tetragonal TiIrRhSn (I-4m2)
functional: MS0
atomic volume: 15 Å³ per atom

hexagonal Ta4AuC2P (P-6m2)
functional: r2SCAN meta-GGA
atomic volume: 14 Å³ per atom